Calculated properties

TaTiSi2, (11-20) film, about 7 Å thick ({110} on the underlying cubic axes), with Ge for the outermost Si | DFT-PBEsol | WF: 4.60 eV
(101)-oriented CrPt surface (space group P4/mmm), 10.8 Å thick | DFT-PBEsol (remark: not the ground state; doubtful) | WF: 5.12 eV
Au4Si, (110)-oriented film, ~8 Å thick | DFT (LDA) | WF: 4.89 eV
(110)-oriented MgTaPt2 surface (space group P4/mmm), 8.1 Å thick | DFT-HSE06 | WF: 4.53 eV
(110)-oriented V3W surface (space group Fm-3m), 10.6 Å thick | r2SCAN-L | WF: 4.77 eV
(110)-oriented Ir2Rh surface (space group I4/mmm), 9.5 Å thick | DFT-PBEsol | WF: 5.48 eV
Ti3W2Zn, (110)-oriented film, ~9 Å thick | BEEF-vdW | WF: 4.80 eV
Ta5Pt (space group Cmmm), (100) surface, 10.0 Å film | DFT-r2SCAN | WF: 3.91 eV